- half-Heusler ScPtSb (F-43m), species: Pt Sb: r2SCAN meta-GGA energy required to release solid Pt 1.68 eV/atom, first-stage gravimetric platinum release capacity 53.9 %, energy required to release solid Sb 1.31 eV/atom, first-stage gravimetric antimony release capacity 33.7 %